Relaxed structures from a DFT study of ZrN (Fm-3m); in tension along [110]

They can include metastable forms, forms that only their symmetry keeps from distorting, and reference structures, such as a clean host or a free molecule. Many lattices were held, and may come from another functional.

The crystal (ZrN), relaxed in r2SCAN with its tensile strain held at 1% and its other strains free:
{"group": "Immm", "cell": {"a": 3.23, "b": 3.275, "c": 4.58}, "sites": [["N", "2c", 0, 0, 0.5], ["Zr", "2a", 0, 0, 0]]}

The crystal (ZrN), relaxed in r2SCAN with its tensile strain held at 2.5% and its other strains free:
{"group": "Immm", "cell": {"a": 3.211, "b": 3.324, "c": 4.571}, "sites": [["N", "2c", 0, 0, 0.5], ["Zr", "2a", 0, 0, 0]]}

The crystal (ZrN), relaxed in r2SCAN with its tensile strain held at 5% and its other strains free:
{"group": "Immm", "cell": {"a": 3.182, "b": 3.405, "c": 4.555}, "sites": [["N", "2c", 0, 0, 0.5], ["Zr", "2a", 0, 0, 0]]}

The crystal (ZrN), relaxed in r2SCAN with its tensile strain held at 7.5% and its other strains free:
{"group": "Immm", "cell": {"a": 3.157, "b": 3.486, "c": 4.536}, "sites": [["N", "2c", 0, 0, 0.5], ["Zr", "2a", 0, 0, 0]]}

The crystal (ZrN), relaxed in r2SCAN with its tensile strain held at 10% and its other strains free:
{"group": "Immm", "cell": {"a": 3.139, "b": 3.567, "c": 4.513}, "sites": [["N", "2c", 0, 0, 0.5], ["Zr", "2a", 0, 0, 0]]}

The crystal (ZrN), relaxed in r2SCAN with its tensile strain held at 12.5% and its other strains free:
{"group": "Immm", "cell": {"a": 3.125, "b": 3.648, "c": 4.493}, "sites": [["N", "2c", 0, 0, 0.5], ["Zr", "2a", 0, 0, 0]]}

The crystal (ZrN), relaxed in r2SCAN with its tensile strain held at 15% and its other strains free:
{"group": "Immm", "cell": {"a": 3.112, "b": 3.729, "c": 4.466}, "sites": [["N", "2c", 0, 0, 0.5], ["Zr", "2a", 0, 0, 0]]}

The crystal (ZrN), relaxed in r2SCAN with its tensile strain held at 17.5% and its other strains free:
{"group": "Immm", "cell": {"a": 3.1, "b": 3.81, "c": 4.444}, "sites": [["N", "2c", 0, 0, 0.5], ["Zr", "2a", 0, 0, 0]]}

The crystal (ZrN), relaxed in r2SCAN with its tensile strain held at 20% and its other strains free:
{"group": "Immm", "cell": {"a": 3.088, "b": 3.891, "c": 4.426}, "sites": [["N", "2c", 0, 0, 0.5], ["Zr", "2a", 0, 0, 0]]}

The crystal (ZrN), relaxed in r2SCAN with its tensile strain held at 22.5% and its other strains free:
{"group": "Immm", "cell": {"a": 3.076, "b": 3.972, "c": 4.403}, "sites": [["N", "2c", 0, 0, 0.5], ["Zr", "2a", 0, 0, 0]]}

The crystal (ZrN), relaxed in r2SCAN with its tensile strain held at 25% and its other strains free:
{"group": "Immm", "cell": {"a": 3.06, "b": 4.054, "c": 4.383}, "sites": [["N", "2b", 0, 0.5, 0.5], ["Zr", "2d", 0, 0.5, 0]]}

The crystal (ZrN), relaxed in r2SCAN with its tensile strain held at 27.5% and its other strains free:
{"group": "Immm", "cell": {"a": 3.048, "b": 4.135, "c": 4.366}, "sites": [["N", "2b", 0, 0.5, 0.5], ["Zr", "2d", 0, 0.5, 0]]}

The crystal (ZrN), relaxed in r2SCAN with its tensile strain held at 30% and its other strains free:
{"group": "Immm", "cell": {"a": 3.048, "b": 4.216, "c": 4.348}, "sites": [["N", "2b", 0, 0.5, 0.5], ["Zr", "2d", 0, 0.5, 0]]}

The crystal (ZrN), relaxed in r2SCAN with its tensile strain held at 32.5% and its other strains free:
{"group": "Immm", "cell": {"a": 3.051, "b": 4.297, "c": 4.332}, "sites": [["N", "2b", 0, 0.5, 0.5], ["Zr", "2d", 0, 0.5, 0]]}

The crystal (ZrN), relaxed in r2SCAN with its tensile strain held at 35% and its other strains free:
{"group": "Immm", "cell": {"a": 3.058, "b": 4.315, "c": 4.378}, "sites": [["N", "2d", 0, 0.5, 0], ["Zr", "2a", 0, 0, 0]]}

The crystal (ZrN), relaxed in r2SCAN with its tensile strain held at 40% and its other strains free:
{"group": "Immm", "cell": {"a": 3.072, "b": 4.287, "c": 4.54}, "sites": [["N", "2d", 0, 0.5, 0], ["Zr", "2a", 0, 0, 0]]}

The crystal (ZrN), relaxed in r2SCAN with its tensile strain held at 42.5% and its other strains free:
{"group": "Immm", "cell": {"a": 3.082, "b": 4.274, "c": 4.621}, "sites": [["N", "2d", 0, 0.5, 0], ["Zr", "2a", 0, 0, 0]]}

The crystal (ZrN), relaxed in r2SCAN with its tensile strain held at 45% and its other strains free:
{"group": "Immm", "cell": {"a": 3.093, "b": 4.26, "c": 4.702}, "sites": [["N", "2b", 0, 0.5, 0.5], ["Zr", "2c", 0, 0, 0.5]]}

The crystal (ZrN), relaxed in r2SCAN with its tensile strain held at 37.5% and its other strains free:
{"group": "Immm", "cell": {"a": 3.063, "b": 4.301, "c": 4.459}, "sites": [["N", "2d", 0, 0.5, 0], ["Zr", "2a", 0, 0, 0]]}

The crystal (ZrN), relaxed in PBEsol with its tensile strain held at 1% and its other strains free:
{"group": "Immm", "cell": {"a": 3.206, "b": 3.252, "c": 4.548}, "sites": [["N", "2c", 0, 0, 0.5], ["Zr", "2a", 0, 0, 0]]}

The crystal (ZrN), relaxed in PBEsol with its tensile strain held at 2.5% and its other strains free:
{"group": "Immm", "cell": {"a": 3.185, "b": 3.3, "c": 4.54}, "sites": [["N", "2c", 0, 0, 0.5], ["Zr", "2a", 0, 0, 0]]}

The crystal (ZrN), relaxed in PBEsol with its tensile strain held at 5% and its other strains free:
{"group": "Immm", "cell": {"a": 3.154, "b": 3.381, "c": 4.526}, "sites": [["N", "2c", 0, 0, 0.5], ["Zr", "2a", 0, 0, 0]]}

The crystal (ZrN), relaxed in PBEsol with its tensile strain held at 7.5% and its other strains free:
{"group": "Immm", "cell": {"a": 3.129, "b": 3.461, "c": 4.508}, "sites": [["N", "2c", 0, 0, 0.5], ["Zr", "2a", 0, 0, 0]]}

The crystal (ZrN), relaxed in PBEsol with its tensile strain held at 10% and its other strains free:
{"group": "Immm", "cell": {"a": 3.108, "b": 3.542, "c": 4.488}, "sites": [["N", "2c", 0, 0, 0.5], ["Zr", "2a", 0, 0, 0]]}

The crystal (ZrN), relaxed in PBEsol with its tensile strain held at 12.5% and its other strains free:
{"group": "Immm", "cell": {"a": 3.092, "b": 3.622, "c": 4.469}, "sites": [["N", "2c", 0, 0, 0.5], ["Zr", "2a", 0, 0, 0]]}

The crystal (ZrN), relaxed in PBEsol with its tensile strain held at 15% and its other strains free:
{"group": "Immm", "cell": {"a": 3.078, "b": 3.703, "c": 4.446}, "sites": [["N", "2c", 0, 0, 0.5], ["Zr", "2a", 0, 0, 0]]}

The crystal (ZrN), relaxed in PBEsol with its tensile strain held at 17.5% and its other strains free:
{"group": "Immm", "cell": {"a": 3.067, "b": 3.783, "c": 4.424}, "sites": [["N", "2c", 0, 0, 0.5], ["Zr", "2a", 0, 0, 0]]}

The crystal (ZrN), relaxed in PBEsol with its tensile strain held at 20% and its other strains free:
{"group": "Immm", "cell": {"a": 3.055, "b": 3.864, "c": 4.407}, "sites": [["N", "2c", 0, 0, 0.5], ["Zr", "2a", 0, 0, 0]]}

The crystal (ZrN), relaxed in PBEsol with its tensile strain held at 22.5% and its other strains free:
{"group": "Immm", "cell": {"a": 3.042, "b": 3.944, "c": 4.387}, "sites": [["N", "2c", 0, 0, 0.5], ["Zr", "2a", 0, 0, 0]]}

The crystal (ZrN), relaxed in PBEsol with its tensile strain held at 25% and its other strains free:
{"group": "Immm", "cell": {"a": 3.027, "b": 4.025, "c": 4.368}, "sites": [["N", "2c", 0, 0, 0.5], ["Zr", "2a", 0, 0, 0]]}

The crystal (ZrN), relaxed in PBEsol with its tensile strain held at 27.5% and its other strains free:
{"group": "Immm", "cell": {"a": 3.018, "b": 4.105, "c": 4.352}, "sites": [["N", "2c", 0, 0, 0.5], ["Zr", "2a", 0, 0, 0]]}

The crystal (ZrN), relaxed in PBEsol with its tensile strain held at 30% and its other strains free:
{"group": "Immm", "cell": {"a": 3.014, "b": 4.186, "c": 4.336}, "sites": [["N", "2c", 0, 0, 0.5], ["Zr", "2a", 0, 0, 0]]}

The crystal (ZrN), relaxed in PBEsol with its tensile strain held at 32.5% and its other strains free:
{"group": "Immm", "cell": {"a": 3.014, "b": 4.266, "c": 4.32}, "sites": [["N", "2c", 0, 0, 0.5], ["Zr", "2a", 0, 0, 0]]}

The crystal (ZrN), relaxed in PBEsol with its tensile strain held at 35% and its other strains free:
{"group": "Immm", "cell": {"a": 3.02, "b": 4.303, "c": 4.347}, "sites": [["N", "2d", 0, 0.5, 0], ["Zr", "2a", 0, 0, 0]]}

The crystal (ZrN), relaxed in PBEsol with its tensile strain held at 40% and its other strains free:
{"group": "Immm", "cell": {"a": 3.036, "b": 4.274, "c": 4.508}, "sites": [["N", "2d", 0, 0.5, 0], ["Zr", "2a", 0, 0, 0]]}

The crystal (ZrN), relaxed in PBEsol with its tensile strain held at 42.5% and its other strains free:
{"group": "Immm", "cell": {"a": 3.043, "b": 4.26, "c": 4.588}, "sites": [["N", "2d", 0, 0.5, 0], ["Zr", "2a", 0, 0, 0]]}

The crystal (ZrN), relaxed in PBEsol with its tensile strain held at 37.5% and its other strains free:
{"group": "Immm", "cell": {"a": 3.025, "b": 4.29, "c": 4.427}, "sites": [["N", "2d", 0, 0.5, 0], ["Zr", "2a", 0, 0, 0]]}

The crystal (ZrN), relaxed in RPBE with its tensile strain held at 1% and its other strains free:
{"group": "Immm", "cell": {"a": 3.253, "b": 3.299, "c": 4.612}, "sites": [["N", "2c", 0, 0, 0.5], ["Zr", "2a", 0, 0, 0]]}

The crystal (ZrN), relaxed in RPBE with its tensile strain held at 2.5% and its other strains free:
{"group": "Immm", "cell": {"a": 3.235, "b": 3.348, "c": 4.603}, "sites": [["N", "2c", 0, 0, 0.5], ["Zr", "2a", 0, 0, 0]]}

The crystal (ZrN), relaxed in RPBE with its tensile strain held at 5% and its other strains free:
{"group": "Immm", "cell": {"a": 3.206, "b": 3.429, "c": 4.587}, "sites": [["N", "2c", 0, 0, 0.5], ["Zr", "2a", 0, 0, 0]]}

The crystal (ZrN), relaxed in RPBE with its tensile strain held at 7.5% and its other strains free:
{"group": "Immm", "cell": {"a": 3.183, "b": 3.511, "c": 4.566}, "sites": [["N", "2c", 0, 0, 0.5], ["Zr", "2a", 0, 0, 0]]}

The crystal (ZrN), relaxed in RPBE with its tensile strain held at 10% and its other strains free:
{"group": "Immm", "cell": {"a": 3.165, "b": 3.593, "c": 4.544}, "sites": [["N", "2c", 0, 0, 0.5], ["Zr", "2a", 0, 0, 0]]}

The crystal (ZrN), relaxed in RPBE with its tensile strain held at 12.5% and its other strains free:
{"group": "Immm", "cell": {"a": 3.154, "b": 3.674, "c": 4.522}, "sites": [["N", "2c", 0, 0, 0.5], ["Zr", "2a", 0, 0, 0]]}

The crystal (ZrN), relaxed in RPBE with its tensile strain held at 15% and its other strains free:
{"group": "Immm", "cell": {"a": 3.142, "b": 3.756, "c": 4.495}, "sites": [["N", "2c", 0, 0, 0.5], ["Zr", "2a", 0, 0, 0]]}

The crystal (ZrN), relaxed in RPBE with its tensile strain held at 17.5% and its other strains free:
{"group": "Immm", "cell": {"a": 3.132, "b": 3.838, "c": 4.472}, "sites": [["N", "2c", 0, 0, 0.5], ["Zr", "2a", 0, 0, 0]]}

The crystal (ZrN), relaxed in RPBE with its tensile strain held at 20% and its other strains free:
{"group": "Immm", "cell": {"a": 3.123, "b": 3.919, "c": 4.454}, "sites": [["N", "2c", 0, 0, 0.5], ["Zr", "2a", 0, 0, 0]]}

The crystal (ZrN), relaxed in RPBE with its tensile strain held at 22.5% and its other strains free:
{"group": "Immm", "cell": {"a": 3.115, "b": 4.001, "c": 4.429}, "sites": [["N", "2c", 0, 0, 0.5], ["Zr", "2a", 0, 0, 0]]}

The crystal (ZrN), relaxed in RPBE with its tensile strain held at 25% and its other strains free:
{"group": "Immm", "cell": {"a": 3.104, "b": 4.083, "c": 4.411}, "sites": [["N", "2c", 0, 0, 0.5], ["Zr", "2a", 0, 0, 0]]}

The crystal (ZrN), relaxed in RPBE with its tensile strain held at 27.5% and its other strains free:
{"group": "Immm", "cell": {"a": 3.097, "b": 4.164, "c": 4.394}, "sites": [["N", "2c", 0, 0, 0.5], ["Zr", "2a", 0, 0, 0]]}

The crystal (ZrN), relaxed in RPBE with its tensile strain held at 32.5% and its other strains free:
{"group": "Immm", "cell": {"a": 3.096, "b": 4.328, "c": 4.358}, "sites": [["N", "2c", 0, 0, 0.5], ["Zr", "2a", 0, 0, 0]]}

The crystal (ZrN), relaxed in RPBE with its tensile strain held at 35% and its other strains free:
{"group": "Immm", "cell": {"a": 3.102, "b": 4.341, "c": 4.409}, "sites": [["N", "2d", 0, 0.5, 0], ["Zr", "2a", 0, 0, 0]]}

The crystal (ZrN), relaxed in RPBE with its tensile strain held at 37.5% and its other strains free:
{"group": "Immm", "cell": {"a": 3.111, "b": 4.327, "c": 4.491}, "sites": [["N", "2d", 0, 0.5, 0], ["Zr", "2a", 0, 0, 0]]}

The crystal (ZrN), relaxed in RPBE with its tensile strain held at 40% and its other strains free:
{"group": "Immm", "cell": {"a": 3.12, "b": 4.313, "c": 4.573}, "sites": [["N", "2d", 0, 0.5, 0], ["Zr", "2a", 0, 0, 0]]}

The crystal (ZrN), relaxed in RPBE with its tensile strain held at 42.5% and its other strains free:
{"group": "Immm", "cell": {"a": 3.13, "b": 4.298, "c": 4.654}, "sites": [["N", "2d", 0, 0.5, 0], ["Zr", "2a", 0, 0, 0]]}

The crystal (ZrN), relaxed in RPBE with its tensile strain held at 30% and its other strains free:
{"group": "Immm", "cell": {"a": 3.095, "b": 4.246, "c": 4.375}, "sites": [["N", "2c", 0, 0, 0.5], ["Zr", "2a", 0, 0, 0]]}
